Computed values

optB88-vdW//r²SCAN+rVV10 run on pristine Cu(111), reaction Ru(chd)(CO)3 → Ru(CO)3* + chd* (Ru(chd)(CO)3 = tricarbonyl(1,3-cyclohexadiene)ruthenium) at a full inhibitor layer of pyridine (bound by pyridine → C5H4N* + ½ H2; 4.7 per nm²), less one molecule per cell,, 1.48 nm² supercell (remark: not checked against measurements; the inhibitors move aside, over an unknown barrier) finished: ΔE_rxn (separated reactants → adsorbed products) = -0.59 eV